Computed values

r2SCAN+rVV10 predicts that the reaction O-H* + Ru(acac)3 → O-Ru(acac)2* + Hacac (Ru(acac)3 = tris(acetylacetonato)ruthenium) at a full inhibitor layer of bis(dimethylamino)dimethylsilane (bound by SiMe2(NMe2)2 + H* → SiC4H12N* + C2H7N; 2.1 per nm²), less one molecule per cell, on amorphous SiO2 with 4.1×10¹⁴ OH/cm² (A = 1.45 nm² per cell) (remark: not checked against measurements; one patch of a glass that a learned potential made; the reference layer relaxed to a lower form; the slab has a lower form) has a transition-state energy referenced to the reactants at infinite separation of 0.12 eV, a ΔE‡ (from the adsorbed state) of 1.33 eV, a reaction energy before product desorption, relative to the separated reactants of -0.45 eV and a ΔE_r for non-interacting reactants going to non-interacting products of 0.73 eV.
HSE06 on r2SCAN geometries gives a Ga atom (bonded to 4 O; 3.06 Å from the defect) (the higher in coupling of 2 such) at interstitial H (charge +1; as a hydroxyl; nearest metals Ga at 2.4 Å, Ga at 2.4 Å, Zn at 2.4 Å, Ga at 2.7 Å and Zn at 2.8 Å) in non-crystalline In–Ga–Zn oxide with [In]:[Ga]:[Zn] = 1:2:1 (remark: such values missed their lab check; a learned potential made the glass) a ⁷¹Ga C_Q of 23.6 MHz.
RPBE//rev-vdW-DF2 predicts that the reaction Mo(CH3C(CH2)(CH3)N)((CH3)3CN)(N(CH3)2)2* → Mo((CH3)3CN)(N(CH3)2)2* + CH3C(CH2)(CH3)N* on Mo(110) (remark: only an estimate, as no saddle converged) has a barrier height from the adsorbed reactant to the transition state of 0.72 eV.
LAK on r2SCAN geometries gives the undissociated screw dislocation in indium(III) arsenide (F-43m, no. 216) (Burgers vector 1/2⟨110⟩, line along ⟨110⟩, core structure: glide set, reconstructed with a double period, dipole array with cores 21 Å apart) (remark: the same calculation in r2SCAN missed its lab check; the lowest core is split in two, so its energy depends on the cell) a core energy relative to the lowest-energy core structure in r2SCAN of 0.009 eV/Å.
r²SCAN predicts that a Mn atom occupying a Si lattice site (MnSi) in 4H-carborundum (at a cubic (k) Si lattice site, total spin moment 3 μB in the 0 charge state and 4 μB in the -1 charge state) (remark: the carrier changes its orbital on the way; from an extrapolated curve; such barriers missed their lab check, and real ones can be far lower) has a classical electron trapping barrier from configuration-coordinate potential energy curves, defect charge 0 before capture of 0.45 eV and a classical hole capture barrier at charge -1 from the configuration coordinate diagram of 0.98 eV.
a mean-field microkinetic model on rev-vdW-DF2 (worse than guessing on published processes) gives ABC-type thermal ALD of Rh on Rh(211) (A = Rh(CH2CHCH2)(CO)2, B = O2, C = H2) (doses: 10 Pa for 2 s then 100 Pa for 10 s then 100 Pa for 10 s, with 5 s purges) (remark: this model missed its lab check; every site acts as a step edge in the model; the precursor already loosens a ligand as it lands; the model has no sink for the precursor's carbon, so any that stays limits growth; no sign that the precursor is stable; saturation is unsure, as dense layers rebuild the surface; the precursor may go on decomposing, so the real window may end far lower; the film may be impure) an ALD window upper limit (scan range 50–400 °C) of 400 °C.
rev-vdW-DF2 gives an antiparallel SnSe2 bilayer at the midpoint of the sliding path from AbC AcB to AbC BaC (ε_biaxial = +2%, registry given bottom first, anions in caps) (remark: not checked against measurements; sensitive to the choice of valence shells) a ΔE vs. AbC AcB stacking of 31.48 meV per unit cell and an interlayer spacing d (between the facing atomic planes) of 2.975 Å.
r²SCAN predicts that an In atom (bonded to 5 O; 3.95 Å from the defect) at an O vacancy holding two H (charge 0; as two H on metals; the missing O was bonded to 2 Ga and 1 Zn; nearest metals Ga at 1.9 Å, Zn at 1.9 Å, Ga at 2.2 Å, Ga at 2.8 Å and In at 3.6 Å) in amorphous In-Ga-Zn oxide (In:Ga:Zn = 2:1:1) (remark: such values missed their lab check, which had only other elements; a learned potential made the glass; includes a lasting rearrangement of the glass) has a QCC C_Q for In-115 of 138 MHz and an EFG asymmetry parameter η of 0.70.
r2SCAN+rVV10//rev-vdW-DF2 gives the reaction Al(N(CH3)2)2F* → Al(N(CH3)2)F* + N(CH3)2* on Al/Ir-terminated IrAl(110) (remark: this method puts whole depositions too far uphill) an energy of reaction with all species adsorbed separately of 0.06 eV.
PBE0-D3(BJ)//ωB97X-D3(BJ) gives dissociative electron attachment to gas-phase Ru(OAc)2 forming OAc⁻ and Ru(OAc) (remark: not checked against measurements) a reaction threshold energy from thermochemistry at 0 K of 1.41 eV.
harmonic transition-state theory on rev-vdW-DF2 predicts that dissociation of adsorbed SiH2CH3 into SiHCH3* and H* on Si-terminated TaSi2(10-12) (remark: this method missed its lab check on barriers; further bonds break past the saddle) has a 200 °C forward rate constant, log10(k/s⁻¹) of 13.0, a 300 °C forward rate constant, log10(k/s⁻¹) of 13.0 and a 400 °C forward rate constant, log10(k/s⁻¹) of 13.1.
GGA-PBEsol predicts that Ga/Ta co-substituted ZrO2 (monoclinic, P21/c) with cation fractions of 12.5% and 12.5%, respectively (unstressed, disorder represented by a single Zr24Ga4Ta4O64 quasirandom cell) has a mean static dielectric constant at fixed strain of 21.7, a minimum principal value of the static relative permittivity tensor at fixed strain of 18.2, an intermediate principal value of the clamped static dielectric tensor of 22.4 and a highest principal component of the static clamped-strain permittivity of 24.5.
harmonic transition-state theory on rev-vdW-DF2 gives NbBr2* + H* → NbBr* + HBr* on Si-terminated NbSi2(10-12) (remark: this method missed its lab check on barriers; the surface itself rearranges) a log₁₀(k_1/s⁻¹), forward step, per site with θ = 1 for each adsorbed reactant, T = 200 °C of -4.7, a log₁₀(k_1/s⁻¹), forward step, per site with θ = 1 for each adsorbed reactant, T = 300 °C of -1.4 and a log₁₀(k_1/s⁻¹), forward step, per site with θ = 1 for each adsorbed reactant, T = 400 °C of 1.0.
r2SCAN with semicore states gives a Ga atom (bonded to 4 O at 1.79 to 1.87 Å) in non-crystalline In–Ga–Zn oxide with [In]:[Ga]:[Zn] = 2:2:1 (no defects, quench #4) (remark: such values missed their lab check; a learned potential made the glass; the sign means little, as η is near 1) a ⁷¹Ga C_Q of -18.3 MHz.
rev-vdW-DF2 predicts that CH2CCH adsorbed on Si/Ti-terminated C54-TiSi2(131) (axes a < b < c) has an adsorbate net charge from Bader charge analysis of -2.02 e, a ΔWF on adsorption, 1.11 nm² per adsorbate of -0.05 eV and a wavenumber of the stiffest harmonic adsorbate mode of 3074 cm⁻¹.
r2SCAN-D4//ωB97X-D3(BJ) gives the gas-phase dissociative electron attachment e⁻ + GeH(NH2)3 → Ge(NH2)3 + H⁻ (remark: not checked against measurements) a reaction threshold energy from thermochemistry at 0 K of 2.56 eV.